Calculated properties

crystal  space group  case  method  remark  result
Hf4AuC2S  P-6m2  neutral S vacancy, 32-atom cell  optB88-vdW  -  density of states within about 0.4 eV of the Fermi energy 0.462 states/eV per atom
monoclinic MgAg3ZnGa  P21/m  neutral antisite Zn on the Ga sublattice, 36-atom cell  HISS  -  density of states within about 0.4 eV of the Fermi energy 0.224 states/eV per atom
hexagonal Sc5Si3  P63/mcm  Bi-on-Si substitution, 1 in 12  HSE06  -  density of states within about 0.4 eV of the Fermi energy 0.454 states/eV per atom
TaMo7Ga4C4  Aem2  far pair  optB88-vdW  -  density of states within about 0.4 eV of the Fermi energy 0.584 states/eV per atom
trigonal Ti3Mo3Ge2Si  P31m  neutral antisite Ti on the Ge sublattice, 27-atom cell  HISS  -  density of states within about 0.4 eV of the Fermi energy 0.504 states/eV per atom
tetragonal CrFeRh14  P4/mmm  Ru-on-Rh substitution (site 2 of 5), 1 in 28  PBEsol  -  density of states within about 0.4 eV of the Fermi energy 1.228 states/eV per atom; near-EF spin polarization 8.45 %; net μ_spin per cell 7.746 μB; maximum local spin moment 2.788 μB
trigonal Ni3Cu3Al2  P3m1  Pd-on-Ni substitution (next to 12 Ni), 16.7% Pd  BLYP  -  density of states within about 0.4 eV of the Fermi energy 0.769 states/eV per atom; near-EF spin polarization -28.24 %; net μ_spin per cell 1.836 μB; maximum local spin moment 0.585 μB
trigonal Ta2MoSi2C5  P3m1  -  HISS  -  density of states within about 0.4 eV of the Fermi energy 0.323 states/eV per atom
Pd3CuGa2  C2/c  Au substituting for Cu, 1 in 4  HSE06  -  density of states within about 0.4 eV of the Fermi energy 0.210 states/eV per atom
cubic NbRh7  Fm-3m  neutral C at an interstitial site, 32-atom cell  r2SCAN+rVV10+SOC  -  density of states within about 0.4 eV of the Fermi energy 0.982 states/eV per atom
orthorhombic HfTa3C4  Cmmm  -  PBEsol  -  density of states within about 0.4 eV of the Fermi energy 0.290 states/eV per atom
trigonal Zr6FeBi2  P31m  Sn-on-Bi substitution, 1 in 6  LDA  doubtful: the cells may differ in a second way, such as a distortion that only some of them made, so their differences needn't come from the stated change  density of states within about 0.4 eV of the Fermi energy 0.998 states/eV per atom
Sc3Rh2Pt  P4/mmm  -  HSE06  -  density of states within about 0.4 eV of the Fermi energy 0.370 states/eV per atom
triclinic La18Ir3CoNi2  P-1  -  HSE06  -  density of states within about 0.4 eV of the Fermi energy 0.923 states/eV per atom
tetragonal VRh2Ga  P4/mmm  neutral Ga-site vacancy, 32-atom cell  r2SCAN+SOC  -  density of states within about 0.4 eV of the Fermi energy 0.737 states/eV per atom
rhombohedral BaZn2Al  R3m  neutral Ba-site vacancy, 32-atom cell  r2SCAN  -  density of states within about 0.4 eV of the Fermi energy 0.530 states/eV per atom
tetragonal Zr2TiC3  I4/mmm  neutral H at an interstitial site, 30-atom cell  SCAN+rVV10  -  density of states within about 0.4 eV of the Fermi energy 0.155 states/eV per atom
Nb5In  P4/mmm  -  r2SCAN  -  density of states within about 0.4 eV of the Fermi energy 0.806 states/eV per atom
Ti5Mo5Ge3Si3  Cm  Zr substituting for Ti (next to 2 Ge, 2 Mo, 3 Si and 4 Ti), 1 in 10  r2SCAN  -  density of states within about 0.4 eV of the Fermi energy 0.531 states/eV per atom
tetragonal Y3Ag2Al  P4/mmm  -  PBEsol  -  density of states within about 0.4 eV of the Fermi energy 0.767 states/eV per atom
HfPt3Se8  C2/m  -  rVV10  -  density of states within about 0.4 eV of the Fermi energy 0.205 states/eV per atom
rhombohedral W2TiSi2C5  R3m  In-on-Si substitution (site 2 of 2), 1 in 8  HSE06  -  density of states within about 0.4 eV of the Fermi energy 0.243 states/eV per atom
rhombohedral Be17Hf2  R-3m  -  optB86b-vdW  -  density of states within about 0.4 eV of the Fermi energy 0.158 states/eV per atom
rhombohedral In6GaN7  R-3  neutral H at an interstitial site, 28-atom cell  PBEsol  -  density of states within about 0.4 eV of the Fermi energy 0.062 states/eV per atom
tetragonal Pt2CuZn  P4/mmm  Ga-on-Zn substitution, 1 in 8  r2SCAN+SOC  doubtful: the average over energy may be far from the value at the Fermi level itself, and can even change the other way  density of states within about 0.4 eV of the Fermi energy 0.473 states/eV per atom
MnP-type WP  Pnma  Br substituting for P, 1 in 16  HSE06  -  density of states within about 0.4 eV of the Fermi energy 0.369 states/eV per atom
Cr3Si-type Mo3Sn  -  -  vdW-DF3-opt1  -  density of states within about 0.4 eV of the Fermi energy 0.592 states/eV per atom
Cr3Si-type Nb3Si  -  In-on-Si substitution, 1 in 16  r2SCAN  -  density of states within about 0.4 eV of the Fermi energy 1.003 states/eV per atom
monoclinic Sc5SiTe5  C2/m  -  BEEF-vdW  -  density of states within about 0.4 eV of the Fermi energy 0.328 states/eV per atom
tetragonal NpSi3  P4/mmm  Hf-on-Np substitution, 1 in 8  HISS  -  density of states within about 0.4 eV of the Fermi energy 0.352 states/eV per atom; near-EF spin polarization 5.01 %; maximum local spin moment 3.252 μB
cubic Ti6Ru7Al16  Fm-3m  -  HSE06  -  density of states within about 0.4 eV of the Fermi energy 0.556 states/eV per atom
Fe3PtNi4  Pmmm  neutral Fe vacancy (site 3 of 3), 32-atom cell  PBEsol  -  density of states within about 0.4 eV of the Fermi energy 0.960 states/eV per atom; near-EF spin polarization -45.80 %; net μ_spin per cell 41.42 μB; maximum local spin moment 2.904 μB